Computed values

Crystal & Symmetry & Theory & Computed largest gap near E$_F$ [eV] & Computed energy gap between occupied and unoccupied states [eV] \\
\hline
InGa$_2$N$_3$ & #186 & mBJ & 1.668 & 1.668 \\